Q: What does r2SCAN+rVV10//rev-vdW-DF2 give for Si(CH3)2* dissociation into SiCH3* and CH3* on Ir(111) (remark: not checked against measurements)?
A: The reaction energy E_rxn, non-interacting separate adsorbates is -0.49 eV.

Q: What does r2SCAN+rVV10//rev-vdW-DF2 give for TaCl3* → TaCl2* + Cl* on the Si-terminated TaSi2(10-12) surface (remark: this method puts whole depositions too far uphill; the surface itself rearranges)?
A: The reaction energy E_rxn, non-interacting separate adsorbates is 0.01 eV.

Task: estimate the rev-vdW-DF2//r2SCAN+rVV10 result for the reaction HfCp2Me2 → Hf(C5H5)Me2* + C5H5* (HfCp2Me2 = bis(cyclopentadienyl)dimethylhafnium) on bare ruthenium(0001) (slab cell with a surface area of 1.01 nm²) (remark: not checked against measurements).
Answer: ΔEr for forming the adsorbed products from the non-interacting reactants -3.34 eV

Q: What does r2SCAN+rVV10//rev-vdW-DF2 give for the dissociation of Al(CH3CH(CH3)O)Cl2* into Al(CH3CH(CH3)O)Cl* and Cl* on Al-terminated Al3Ti(110) (remark: this method puts whole depositions too far uphill)?
A: The reaction energy E_rxn, non-interacting separate adsorbates is 0.32 eV.

Q: What does r2SCAN+rVV10//rev-vdW-DF2 give for the reaction Al(CH3CH(CH2)CH3)(Cp)* → Al(Cp)* + CH3CH(CH2)CH3* on Al-terminated θ-CuAl2(001) (remark: this method puts whole depositions too far uphill; a bond is so stretched that an adsorbate may be little more than its pieces)?
A: The reaction energy E_rxn, non-interacting separate adsorbates is 0.04 eV.

Q: What does ωB97M-V//r2SCAN+rVV10 give for the reaction SiH2Cl* + H* → SiH2* + HCl(g) (elimination from an adsorbed fragment; the group's Cl leaves with the other site's H) at the two atoms of one dimer (Ge-SiH2Cl and Ge-H) on otherwise H-covered Si(001)-2×1 (2.36 nm² cell) (remark: not checked against measurements)?
A: The reaction energy to the separated products at the best site found is 2.15 eV.

Q: What does r2SCAN+rVV10//rev-vdW-DF2 give for Co(CO)(NO)* → Co(NO)* + CO* on Si-terminated CoSi2(111) (remark: this method puts whole depositions too far uphill)?
A: The reaction energy E_rxn, non-interacting separate adsorbates is -0.79 eV.

Task: estimate the r2SCAN+rVV10//rev-vdW-DF2 result for the dissociation of NHNH* into NHN* and H* on N-terminated ε-TaN(10-11) (remark: not checked against measurements).
Answer: reaction energy E_rxn, non-interacting separate adsorbates -0.44 eV